Relaxed structures from a DFT study of these cases:
- an Al dangling bond (backed by three N) with added O near the interface of Si3N4 on the polar faces of Al0.25Ga0.75N
- an Al dangling bond (backed by three N) near the interface of Si3N4 on the polar faces of Al0.25Ga0.75N

They can include metastable forms and reference structures, such as a clean host or a free molecule. Learned potentials proposed many of the starting structures, and made any amorphous part.

A periodic cell (Al20Ga55H20N146OSi50, charge -1), relaxed in r2SCAN:
292
Lattice="11.4786 0 0 -0.4415 11.4701 0 -0.3003 -0.2072 23.7841" pbc="T T T"
H 7.259 10.32 0.012
N 10.194 1.203 0.474
N 0.039 6.632 0.539
N 9.172 4.41 0.679
N 6.987 1.982 0.777
N 3.829 2.717 0.833
N 0.747 3.523 0.837
N 6.091 5.031 0.768
N 2.121 8.898 0.83
N 10.558 9.681 0.81
N 4.302 11.079 0.773
N 1.632 0.417 0.938
N 3.099 5.807 0.937
N 8.3 7.372 0.912
N 5.239 8.042 0.901
N 7.463 10.423 0.996
Ga 8.739 2.499 1.238
Al 0.401 1.68 1.349
Ga 10.136 7.858 1.324
Al 9.244 10.969 1.303
Ga 6.532 0.28 1.417
Ga 3.356 0.895 1.429
Ga 5.685 3.191 1.391
Ga 10.948 4.874 1.396
Ga 7.834 5.574 1.443
Al 4.76 6.27 1.445
Ga 1.788 7.049 1.369
Al 0.835 10.188 1.403
Ga 2.576 4.099 1.451
Ga 6.982 8.633 1.534
Ga 3.897 9.331 1.486
N 8.783 2.516 3.245
N 9.22 10.937 3.22
N 0.352 1.755 3.263
N 5.656 3.322 3.348
N 10.959 4.846 3.307
N 10.096 7.841 3.283
N 0.855 10.074 3.312
N 6.521 0.206 3.361
N 3.485 0.954 3.374
N 2.57 4.057 3.397
N 7.819 5.548 3.364
N 4.817 6.328 3.365
N 1.729 7.111 3.364
N 6.94 8.612 3.441
N 3.89 9.318 3.41
Ga 1.678 0.444 3.913
Ga 10.09 1.241 3.934
Ga 6.989 2.013 3.925
Ga 9.196 4.287 3.948
Al 3.035 5.828 3.924
Ga 10.539 9.648 3.921
Ga 3.896 2.755 3.982
Ga 0.798 3.518 3.961
Al 6.081 5.057 3.97
Ga -0.039 6.609 3.99
Ga 8.326 7.343 3.974
Al 5.209 8.078 4.009
Al 2.13 8.854 3.99
Ga 7.448 10.433 3.962
Ga 4.338 11.142 4.026
N 2.989 5.842 5.846
N 1.684 0.457 5.881
N 10.085 1.225 5.882
N 6.975 1.956 5.89
N 3.886 2.752 5.92
N 0.765 3.544 5.912
N 9.244 4.301 5.894
N 6.098 5.042 5.853
N -0.039 6.557 5.938
N 8.327 7.359 5.907
N 5.182 8.127 5.886
N 2.156 8.848 5.888
N 10.525 9.648 5.867
N 7.411 10.453 5.909
N 4.362 11.125 5.973
Al 6.538 0.211 6.528
Ga 0.373 1.736 6.55
Ga 8.748 2.499 6.506
Ga 5.66 3.258 6.534
Ga 2.559 4.048 6.525
Al 10.974 4.8 6.524
Ga 7.864 5.557 6.499
Ga 4.765 6.317 6.52
Al 1.713 7.094 6.494
Ga 10.104 7.874 6.535
Ga 6.967 8.643 6.506
Al 3.883 9.363 6.523
Ga 0.82 10.139 6.542
Ga 9.2 10.911 6.536
Ga 3.448 0.962 6.553
N 6.527 0.215 8.425
N 8.737 2.505 8.437
N 10.983 4.785 8.416
N 7.815 5.552 8.429
N 1.716 7.093 8.38
N 6.932 8.622 8.443
N 3.91 9.326 8.408
N 3.419 1 8.504
N 0.402 1.696 8.51
N 5.619 3.284 8.486
N 2.597 4.002 8.482
N 4.815 6.311 8.474
N 10.097 7.91 8.472
N 0.831 10.181 8.502
N 9.195 10.906 8.476
Ga 9.187 4.306 9.034
Ga -0.05 6.6 9.034
Ga 8.305 7.359 9.019
Al 5.209 8.088 9.033
Al 1.713 0.444 9.134
Ga 10.06 1.229 9.094
Ga 6.968 1.994 9.1
Al 3.888 2.752 9.103
Ga 0.828 3.506 9.139
Al 6.097 5.03 9.057
Ga 3.008 5.81 9.097
Ga 2.14 8.858 9.12
Ga 7.414 10.408 9.095
Ga 4.303 11.133 9.07
Ga 10.543 9.7 9.207
N 9.181 4.31 10.95
N 6.117 4.999 10.948
N 8.334 7.379 10.923
N 5.194 8.081 10.915
N 1.684 0.44 11.023
N 10.03 1.293 11.007
N 3.891 2.761 10.996
N 2.949 5.832 11.042
N -0.026 6.633 10.952
N 7.402 10.406 11.039
N 4.253 11.049 11.001
N 7.021 1.981 11.064
N 0.801 3.464 11.147
N 2.163 8.809 11.083
N 10.534 9.764 11.209
Ga 10.954 4.854 11.538
Ga 6.451 0.169 11.623
Al 0.319 1.646 11.577
Al 8.773 2.569 11.594
Ga 5.654 3.222 11.64
Ga 7.853 5.618 11.591
Ga 4.769 6.269 11.563
Ga 10.092 7.91 11.604
Ga 6.971 8.598 11.56
Al 3.914 9.271 11.608
Ga 3.444 0.958 11.702
Al 1.659 7.073 11.681
Ga 2.591 4.041 11.791
Ga 9.08 11.043 11.836
Ga 0.917 10.14 11.882
O 0.182 1.168 13.242
H 3.56 1.097 13.268
N 6.031 0.009 13.447
N 8.933 2.974 13.391
N 6.976 8.284 13.446
H 10.842 0.75 13.533
N 10.796 5.204 13.459
N 8.071 5.783 13.502
N 4.997 6.112 13.459
N 9.996 7.813 13.493
N 1.398 7.158 13.552
N 4.058 8.699 13.555
N 8.925 0.12 13.661
N 5.564 3.141 13.732
N 2.948 4.268 13.664
N 1.573 9.842 13.827
H 6.541 3.387 13.938
H -0.025 4.522 13.879
Si 9.142 4.578 13.947
H 4.271 9.639 13.935
Si 8.398 7.427 14.005
Si 5.488 7.622 14.042
Si -0.21 6.843 14.117
Si 4.551 4.654 14.215
H 0.45 2.584 14.333
Si 2.383 8.358 14.318
Si 6.99 11.199 14.434
Si 5.632 1.34 14.492
Si 8.828 1.685 14.516
N 0.546 3.371 14.993
Si 2.165 3.879 15.123
Si 0.891 10.62 15.123
N 7.254 1.395 15.175
N 1.535 0.803 15.466
N 9.211 4.344 15.614
N 10.68 10.636 15.563
N 3.373 2.737 15.726
N 8.471 7.862 15.713
N 4.661 0.473 15.802
N 10.073 1.832 15.774
N 5.701 7.657 15.754
N 6.598 10.19 15.764
N 4.708 4.841 15.949
N -0.377 6.798 15.873
Si 10.608 3.443 16.02
N 2.821 8.04 16.006
Si -0.13 0.79 16.145
Si 3.03 1.178 16.184
H 9.086 5.145 16.217
N 1.944 5.243 16.248
Si 7.045 8.61 16.279
Si 9.812 7.599 16.748
Si 4.383 7.928 16.744
Si 4.543 3.352 16.847
N 1.302 10.009 16.768
Si 5.286 10.863 16.763
H 6.426 2.073 16.923
Si 0.496 5.746 17.004
Si 3.438 5.397 17.051
Si -0.344 10.197 17.164
N 4.265 9.57 17.392
N 11.07 4.202 17.467
Si 2.528 9.161 17.458
N 5.709 2.38 17.591
H 6.811 6.05 17.69
N 2.62 1.353 17.837
N 10.314 8.915 17.809
N -0.139 0.313 17.889
N 9.402 6.442 17.94
N 6.867 0.122 18.035
N 4.055 6.702 17.954
N 7.092 8.773 18.002
N 3.498 4.014 18.067
H 1.986 0.65 18.189
H 8.785 2.127 18.441
N 0.612 6.738 18.448
Si 7.932 5.996 18.641
Si 7.381 10.361 18.734
Si 2.671 2.746 18.809
Si 10.063 3.882 18.904
Si 5.938 1.278 19.004
N 9.636 2.201 18.995
N 8.354 4.432 19.193
Si 10.568 6.513 19.223
N 2.117 8.845 19.202
Si 10.362 0.681 19.284
N 8.98 10.666 19.381
Si 10.118 9.296 19.502
Si 6.503 8.129 19.561
Si 4.274 6.28 19.672
N 4.984 -0.046 19.815
N 1.282 3.03 19.826
Si 1.609 7.266 19.797
N 10.922 4.978 19.936
N 3.783 2.331 20.025
N 5.428 4.91 20.028
N 2.567 5.86 20.139
N 7.501 6.867 20.097
N 4.897 7.926 20.125
N 6.396 2.482 20.236
N 9.907 7.769 20.179
N 6.639 9.756 20.171
Si 7.111 4.05 20.289
N 2.144 0.318 20.384
Si 1.723 10.064 20.439
Si 1.117 4.656 20.469
N -0.022 9.885 20.468
Si 4.897 3.38 20.622
Si 3.775 0.756 20.652
Si 4.786 9.743 20.654
Si 1.126 1.598 20.912
N 10.986 0.937 21.009
H -0.381 10.699 20.981
Si 8.694 7.375 21.319
N 0.709 7.37 21.426
H 0.171 8.236 21.381
N 3.145 9.877 21.535
Si 7.264 10.095 21.767
N 8.367 0.284 22.017
N 7.35 4.325 22.034
N 0.771 4.832 22.186
N 9.545 6.032 22.22
N 8.207 8.747 22.178
N 4.076 0.946 22.336
N 4.516 3.655 22.282
N 5.536 10.152 22.263
H 7.563 0.826 22.355
Si 9.807 1.259 22.37
N 1.667 2.301 22.399
N 10.106 3.039 22.381
H 5.482 6.151 22.399
Si -0.164 6.245 22.5
Si 8.958 4.408 22.687
Si 5.77 4.758 22.797
Si 4.053 10.83 22.806
Si 3.424 2.418 22.894
Si 0.369 3.352 22.897
H 1.897 8.668 23.593
H 10.202 9.448 23.57
H 7.943 7.324 23.684
H 4.968 7.893 23.664

A periodic cell (Al20Ga55H20N146OSi50, charge -1), relaxed in r2SCAN:
292
Lattice="11.4786 0 0 -0.4415 11.4701 0 -0.3003 -0.2072 23.7841" pbc="T T T"
H 7.264 10.319 0.008
N 10.204 1.2 0.469
N 0.045 6.63 0.545
N 9.181 4.413 0.67
N 6.999 1.981 0.777
N 3.842 2.719 0.834
N 0.754 3.521 0.841
N 6.103 5.03 0.766
N 2.132 8.894 0.83
N 10.568 9.678 0.809
N 4.317 11.078 0.777
N 1.644 0.414 0.94
N 3.108 5.803 0.937
N 8.31 7.37 0.908
N 5.249 8.038 0.899
N 7.474 10.421 0.991
Ga 8.75 2.5 1.233
Al 0.411 1.676 1.348
Ga 10.144 7.855 1.326
Al 9.254 10.966 1.299
Ga 6.547 0.279 1.417
Ga 3.369 0.894 1.426
Ga 5.698 3.19 1.391
Ga 10.955 4.871 1.397
Ga 7.845 5.572 1.444
Al 4.77 6.265 1.443
Ga 1.797 7.044 1.369
Al 0.846 10.184 1.4
Ga 2.584 4.095 1.452
Ga 6.993 8.63 1.529
Ga 3.909 9.327 1.483
N 8.794 2.512 3.243
N 9.23 10.93 3.217
N 0.36 1.748 3.262
N 5.668 3.316 3.349
N 10.966 4.838 3.308
N 10.105 7.833 3.284
N 0.864 10.066 3.31
N 6.535 0.201 3.361
N 3.497 0.949 3.373
N 2.578 4.05 3.397
N 7.83 5.541 3.365
N 4.828 6.32 3.365
N 1.739 7.101 3.364
N 6.951 8.605 3.437
N 3.902 9.31 3.408
Ga 1.688 0.437 3.906
Ga 10.098 1.234 3.931
Ga 7.002 2.008 3.927
Al 3.046 5.819 3.923
Ga 10.547 9.641 3.918
Ga 3.907 2.75 3.98
Ga 0.807 3.511 3.96
Ga 9.206 4.279 3.954
Al 6.092 5.05 3.972
Ga -0.031 6.599 3.989
Ga 8.334 7.336 3.975
Al 5.221 8.069 4.006
Al 2.141 8.845 3.985
Ga 7.459 10.426 3.961
Ga 4.351 11.135 4.02
N 3 5.826 5.846
N 1.694 0.447 5.875
N 10.092 1.214 5.878
N 6.988 1.946 5.894
N 3.897 2.746 5.919
N 0.775 3.533 5.911
N 9.255 4.288 5.902
N 6.108 5.032 5.855
N -0.031 6.541 5.937
N 8.334 7.347 5.908
N 5.195 8.113 5.884
N 2.168 8.833 5.881
N 10.53 9.635 5.864
N 7.421 10.441 5.908
N 4.377 11.114 5.966
Al 6.552 0.2 6.529
Ga 3.463 0.952 6.537
Ga 0.378 1.726 6.542
Ga 8.761 2.485 6.517
Ga 5.672 3.247 6.535
Ga 2.565 4.035 6.531
Al 10.986 4.785 6.533
Ga 7.873 5.545 6.503
Ga 4.773 6.306 6.522
Al 1.722 7.076 6.487
Ga 10.113 7.858 6.531
Ga 6.977 8.633 6.51
Al 3.897 9.352 6.511
Ga 0.828 10.124 6.525
Ga 9.208 10.903 6.537
N 6.543 0.202 8.428
N 10.998 4.761 8.432
N 7.823 5.536 8.435
N 1.724 7.067 8.371
N 6.941 8.613 8.45
N 3.926 9.313 8.394
N 3.439 0.988 8.483
N 0.405 1.678 8.499
N 8.754 2.486 8.453
N 5.632 3.27 8.489
N 2.598 3.981 8.495
N 4.819 6.297 8.48
N 10.104 7.884 8.466
N 0.839 10.159 8.48
N 9.203 10.898 8.477
Ga 9.198 4.292 9.041
Ga -0.038 6.581 9.039
Ga 8.311 7.345 9.019
Al 5.217 8.075 9.034
Al 1.728 0.43 9.084
Ga 10.078 1.21 9.12
Ga 6.98 1.98 9.107
Al 3.9 2.736 9.099
Al 6.102 5.016 9.061
Ga 3.01 5.791 9.107
Ga 2.156 8.834 9.083
Ga 7.429 10.399 9.114
Ga 4.317 11.119 9.057
Ga 0.833 3.468 9.166
Ga 10.544 9.678 9.183
N 1.72 0.412 10.947
N 8.333 7.368 10.924
N 5.195 8.07 10.919
N 10.058 1.275 11.049
N 3.904 2.744 10.991
N 9.19 4.298 10.96
N 6.117 4.987 10.953
N -0.015 6.609 10.96
N 2.188 8.774 11.033
N 4.27 11.036 10.989
N 7.038 1.97 11.076
N 2.942 5.807 11.055
N 7.426 10.403 11.064
N 0.798 3.391 11.205
N 10.537 9.733 11.168
Ga 6.462 0.158 11.632
Al 0.355 1.524 11.627
Al 8.793 2.558 11.601
Ga 5.662 3.208 11.645
Ga 10.969 4.827 11.55
Ga 7.853 5.609 11.585
Ga 4.765 6.257 11.566
Ga 10.093 7.893 11.594
Ga 6.972 8.593 11.563
Al 3.914 9.265 11.601
Ga 3.456 0.935 11.669
Al 1.668 7.071 11.698
Ga 0.931 10.099 11.743
Ga 2.593 4.007 11.799
Ga 9.126 11.033 11.902
O 0.228 0.606 13.158
H 3.486 1.088 13.24
N 8.972 2.954 13.401
N 6.941 8.276 13.449
N 5.986 0.01 13.451
N 10.794 5.237 13.46
N 8.065 5.78 13.495
N 4.961 6.117 13.466
N 9.968 7.849 13.494
N 1.371 7.277 13.561
N 4.014 8.756 13.562
N 8.905 0.051 13.725
N 5.543 3.135 13.73
N 2.931 4.24 13.672
N 1.502 9.989 13.712
H -0.023 4.569 13.898
Si 9.143 4.58 13.94
H 4.286 9.696 13.908
H 6.515 3.373 13.96
Si 8.371 7.428 14.001
Si 5.438 7.636 14.043
Si -0.22 6.884 14.112
Si 4.53 4.646 14.211
Si 2.305 8.532 14.34
Si 0.52 11.196 14.314
H 0.403 2.614 14.351
Si 6.937 11.191 14.443
Si 5.588 1.332 14.517
Si 8.82 1.653 14.515
N 0.506 3.406 14.978
Si 2.16 3.836 15.135
N 7.228 1.392 15.166
H 9.832 10.295 15.218
N 1.409 0.885 15.464
N 10.732 10.671 15.511
N 9.182 4.37 15.611
N 3.323 2.64 15.737
N 8.471 7.894 15.708
N 4.63 0.425 15.826
N 10.033 1.851 15.792
N 5.66 7.655 15.753
N 6.58 10.18 15.774
N 4.678 4.78 15.94
N -0.374 6.812 15.863
Si 10.569 3.472 16.023
N 2.751 8.184 16.032
Si -0.169 0.865 16.24
Si 2.943 1.052 16.238
N 1.946 5.236 16.232
H 9.07 5.186 16.196
Si 7.018 8.598 16.286
Si 9.837 7.636 16.737
Si 4.331 7.944 16.737
Si 4.49 3.286 16.839
Si 5.282 10.848 16.788
H 6.412 2.067 16.922
Si 3.439 5.373 17.044
Si 0.508 5.762 16.995
N 1.545 10.398 17.112
Si -0.079 10.249 17.172
N 11.062 4.215 17.463
N 4.334 9.541 17.469
N 5.689 2.359 17.59
Si 2.582 9.257 17.558
H 6.826 6.069 17.683
N 10.439 8.98 17.722
N -0.18 0.333 17.872
N 2.564 1.396 17.863
N 9.417 6.485 17.93
N 4.028 6.697 17.931
N 6.883 0.121 18.038
N 7.121 8.764 18.004
N 3.486 4.007 18.064
H 2.158 0.607 18.339
N 0.634 6.741 18.447
H 8.772 2.141 18.473
Si 7.95 6.018 18.631
Si 7.393 10.354 18.732
Si 2.652 2.768 18.83
Si 10.068 3.891 18.91
Si 5.947 1.275 19.001
N 9.635 2.211 19.008
N 8.362 4.447 19.174
Si 10.589 6.525 19.212
Si 10.355 0.684 19.29
N 2.185 8.8 19.275
Si 10.163 9.314 19.435
N 8.996 10.656 19.36
Si 6.512 8.126 19.561
Si 4.274 6.28 19.657
N 4.989 -0.038 19.818
N 1.266 3.035 19.847
Si 1.63 7.252 19.817
N 10.926 4.992 19.935
N 3.77 2.343 20.042
N 5.432 4.915 20.012
N 7.521 6.872 20.095
N 9.923 7.799 20.137
N 4.911 7.914 20.124
N 6.4 2.492 20.223
N 2.574 5.839 20.153
N 6.647 9.754 20.169
Si 7.113 4.065 20.272
N 2.16 0.314 20.409
N 0.003 9.894 20.425
Si 1.747 10.053 20.45
Si 1.118 4.659 20.483
Si 4.901 3.386 20.616
Si 3.788 0.766 20.666
Si 4.797 9.74 20.658
Si 1.134 1.594 20.923
H -0.369 10.694 20.95
N 10.993 0.93 21.009
Si 8.721 7.398 21.299
N 0.708 7.367 21.431
H 0.17 8.232 21.369
N 3.167 9.88 21.555
Si 7.281 10.1 21.762
N 8.376 0.293 22.003
N 7.361 4.332 22.021
N 0.772 4.835 22.196
N 9.556 6.047 22.21
N 8.233 8.759 22.171
H 7.566 0.837 22.323
N 4.101 0.953 22.346
N 4.53 3.661 22.279
N 5.557 10.155 22.264
Si 9.814 1.262 22.368
N 1.677 2.301 22.408
N 10.116 3.042 22.377
H 5.496 6.154 22.397
Si -0.16 6.249 22.507
Si 8.967 4.417 22.676
Si 5.784 4.761 22.794
Si 4.074 10.834 22.811
Si 3.439 2.424 22.895
Si 0.377 3.352 22.901
H 1.909 8.664 23.592
H 10.208 9.442 23.569
H 7.957 7.314 23.68
H 4.977 7.886 23.662

A periodic cell (Al20Ga55H20N146OSi50, net moment 1 μB), relaxed in r2SCAN:
292
Lattice="11.4786 0 0 -0.4415 11.4701 0 -0.3003 -0.2072 23.7841" pbc="T T T"
H 7.265 10.312 0.014
N 10.194 1.203 0.473
N 0.038 6.634 0.545
N 9.173 4.415 0.677
N 6.99 1.982 0.776
N 3.833 2.719 0.84
N 0.747 3.524 0.844
N 6.096 5.032 0.777
N 2.124 8.896 0.835
N 10.56 9.68 0.814
N 4.306 11.08 0.779
N 1.635 0.416 0.938
N 3.101 5.804 0.938
N 8.303 7.371 0.916
N 5.242 8.04 0.906
N 7.466 10.421 0.997
Ga 8.737 2.503 1.244
Ga 10.137 7.858 1.333
Al 9.246 10.966 1.308
Ga 6.539 0.28 1.422
Ga 3.358 0.895 1.434
Al 0.404 1.678 1.354
Ga 5.69 3.19 1.4
Ga 10.947 4.873 1.405
Ga 1.791 7.046 1.375
Al 0.838 10.186 1.406
Ga 2.578 4.099 1.46
Ga 7.838 5.574 1.455
Al 4.761 6.268 1.452
Ga 6.985 8.631 1.538
Ga 3.901 9.328 1.49
N 8.787 2.512 3.249
N 9.224 10.931 3.223
N 0.354 1.748 3.267
N 10.96 4.838 3.313
N 10.099 7.834 3.29
N 0.858 10.067 3.315
N 6.528 0.202 3.365
N 3.489 0.949 3.379
N 5.662 3.315 3.356
N 2.572 4.05 3.403
N 7.824 5.54 3.374
N 4.821 6.32 3.372
N 1.733 7.101 3.369
N 6.946 8.605 3.445
N 3.896 9.311 3.413
Ga 1.681 0.437 3.913
Ga 10.092 1.234 3.936
Ga 6.996 2.007 3.934
Al 3.039 5.819 3.929
Ga 10.542 9.641 3.923
Ga 3.901 2.749 3.986
Ga 0.802 3.511 3.965
Ga 9.2 4.278 3.96
Al 6.085 5.049 3.978
Ga -0.037 6.599 3.993
Ga 8.329 7.336 3.981
Al 5.215 8.069 4.011
Al 2.135 8.845 3.989
Ga 7.452 10.426 3.966
Ga 4.345 11.135 4.025
N 1.689 0.446 5.882
N 10.088 1.213 5.885
N 6.986 1.945 5.902
N 3.893 2.743 5.926
N 0.771 3.531 5.917
N 9.251 4.285 5.91
N 6.104 5.029 5.862
N 2.996 5.824 5.852
N -0.036 6.539 5.942
N 8.33 7.345 5.915
N 5.19 8.112 5.889
N 2.163 8.832 5.887
N 10.526 9.634 5.871
N 7.417 10.441 5.914
N 4.371 11.114 5.972
Al 6.547 0.199 6.532
Ga 3.458 0.95 6.542
Ga 0.374 1.724 6.546
Ga 8.758 2.482 6.523
Ga 5.668 3.245 6.538
Ga 2.562 4.033 6.533
Al 10.982 4.783 6.535
Ga 7.87 5.542 6.505
Ga 4.769 6.304 6.522
Al 1.717 7.074 6.488
Ga 10.109 7.856 6.533
Ga 6.973 8.631 6.509
Al 3.893 9.351 6.513
Ga 0.824 10.123 6.528
Ga 9.204 10.902 6.539
N 6.538 0.2 8.433
N 10.996 4.759 8.437
N 7.822 5.532 8.44
N 1.72 7.063 8.373
N 3.924 9.311 8.398
N 3.433 0.984 8.492
N 0.404 1.676 8.508
N 8.756 2.48 8.464
N 5.63 3.265 8.495
N 2.597 3.978 8.499
N 4.817 6.293 8.482
N 10.102 7.881 8.472
N 6.94 8.609 8.452
N 0.836 10.156 8.488
N 9.2 10.897 8.484
Ga 9.196 4.289 9.04
Ga -0.041 6.577 9.038
Ga 8.308 7.341 9.017
Al 5.215 8.072 9.029
Al 1.723 0.428 9.092
Ga 10.082 1.205 9.127
Ga 6.979 1.977 9.105
Al 3.898 2.732 9.1
Al 6.101 5.013 9.058
Ga 3.009 5.788 9.101
Ga 2.154 8.828 9.074
Ga 7.424 10.395 9.105
Ga 4.312 11.117 9.056
Ga 0.832 3.466 9.162
Ga 10.54 9.674 9.178
N 8.332 7.362 10.926
N 5.195 8.066 10.917
N 1.71 0.406 10.965
N 3.904 2.737 10.998
N 9.193 4.292 10.963
N 6.117 4.983 10.954
N -0.018 6.606 10.964
N 2.186 8.764 11.031
N 4.265 11.033 10.992
N 10.071 1.263 11.07
N 7.041 1.965 11.08
N 2.943 5.804 11.053
N 7.418 10.397 11.06
N 0.801 3.393 11.209
N 10.532 9.729 11.175
Ga 10.97 4.824 11.544
Ga 6.457 0.155 11.622
Al 0.365 1.538 11.645
Al 8.798 2.552 11.597
Ga 5.664 3.206 11.635
Ga 7.854 5.602 11.58
Ga 4.766 6.254 11.555
Ga 10.09 7.885 11.593
Ga 6.97 8.585 11.556
Al 3.913 9.26 11.588
Ga 3.454 0.93 11.674
Al 1.667 7.061 11.691
Ga 0.931 10.082 11.714
Ga 2.596 4.009 11.789
Ga 9.106 11.017 11.878
H 3.485 1.077 13.249
O 0.323 0.745 13.264
N 6.003 0.016 13.45
N 8.991 2.944 13.398
N 6.943 8.275 13.447
N 10.808 5.22 13.472
N 8.071 5.767 13.494
N 4.964 6.122 13.459
N 9.967 7.835 13.496
N 1.371 7.262 13.562
N 4.008 8.756 13.557
N 8.931 0.035 13.731
N 5.55 3.141 13.74
N 2.929 4.255 13.668
N 1.489 9.969 13.699
H -0.001 4.559 13.886
Si 9.15 4.569 13.939
H 4.277 9.697 13.902
H 6.521 3.397 13.959
Si 8.367 7.417 13.996
Si 5.437 7.641 14.034
Si -0.222 6.878 14.115
Si 4.531 4.658 14.207
H 0.405 2.593 14.322
Si 2.303 8.519 14.318
Si 0.536 11.17 14.317
Si 6.952 11.185 14.438
Si 5.629 1.35 14.501
Si 8.837 1.644 14.504
N 0.538 3.322 15.02
Si 2.163 3.863 15.129
N 7.254 1.392 15.162
H 9.793 10.409 15.159
N 10.711 10.695 15.505
N 1.502 0.735 15.589
N 9.188 4.358 15.61
N 3.334 2.684 15.73
N 5.65 7.667 15.747
N 8.455 7.881 15.706
N 4.668 0.456 15.828
N 10.04 1.845 15.795
N 6.59 10.187 15.777
N 4.672 4.816 15.94
N -0.388 6.814 15.868
Si 10.573 3.466 16.031
N 2.738 8.214 16.024
H 9.068 5.171 16.198
N 1.928 5.25 16.228
Si -0.174 0.879 16.277
Si 3.057 1.12 16.256
Si 7.013 8.599 16.285
Si 9.807 7.615 16.737
Si 4.33 7.957 16.731
Si 4.51 3.334 16.847
Si 5.306 10.865 16.793
H 6.42 2.092 16.928
Si 3.42 5.394 17.044
Si 0.489 5.768 17.001
Si -0.202 10.243 17.174
N 1.437 10.359 17.166
N 4.313 9.572 17.445
N 11.06 4.217 17.467
Si 2.579 9.257 17.526
N 5.692 2.384 17.591
H 6.809 6.071 17.685
N 10.365 8.972 17.734
N -0.218 0.333 17.888
N 2.603 1.397 17.867
N 9.399 6.473 17.935
N 4.006 6.72 17.927
N 6.879 0.137 18.043
N 7.098 8.773 18.004
N 3.476 4.023 18.059
H 2.16 0.608 18.312
N 0.609 6.761 18.444
H 8.756 2.149 18.479
Si 7.929 6.017 18.638
Si 7.377 10.36 18.739
Si 2.657 2.779 18.838
Si 10.053 3.898 18.917
Si 5.938 1.292 19.011
N 9.621 2.218 19.012
N 8.35 4.45 19.183
Si 10.568 6.528 19.22
N 2.157 8.831 19.241
Si 10.326 0.694 19.323
N 8.975 10.663 19.376
Si 10.13 9.314 19.461
Si 6.495 8.132 19.565
Si 4.261 6.288 19.66
N 4.977 -0.026 19.812
N 1.261 3.042 19.839
Si 1.606 7.263 19.812
N 10.918 4.997 19.934
N 3.771 2.354 20.045
N 5.417 4.924 20.011
N 2.559 5.856 20.14
N 7.502 6.877 20.097
N 9.902 7.798 20.147
N 4.888 7.927 20.115
N 6.393 2.501 20.231
N 6.629 9.76 20.172
Si 7.106 4.072 20.287
N 2.146 0.331 20.396
N -0.013 9.901 20.422
Si 1.729 10.076 20.448
Si 1.106 4.665 20.485
Si 4.894 3.398 20.63
Si 3.777 0.775 20.667
Si 4.784 9.754 20.658
Si 1.122 1.606 20.926
N 10.981 0.936 21.016
H -0.384 10.701 20.951
Si 8.701 7.397 21.312
N 0.696 7.376 21.422
H 0.156 8.24 21.37
N 3.148 9.89 21.539
Si 7.263 10.107 21.769
N 8.362 0.3 22.007
N 7.35 4.34 22.029
N 0.763 4.841 22.194
N 9.545 6.05 22.212
N 8.215 8.765 22.17
H 7.554 0.843 22.337
N 4.083 0.957 22.345
N 4.52 3.668 22.288
N 5.536 10.162 22.26
Si 9.799 1.267 22.389
N 1.668 2.311 22.406
N 10.107 3.047 22.38
H 5.485 6.157 22.404
Si -0.17 6.255 22.513
Si 8.957 4.42 22.687
Si 5.774 4.767 22.811
Si 4.057 10.84 22.817
Si 3.428 2.429 22.904
Si 0.367 3.359 22.908
H 1.9 8.665 23.597
H 10.202 9.446 23.574
H 7.947 7.31 23.688
H 4.97 7.885 23.669
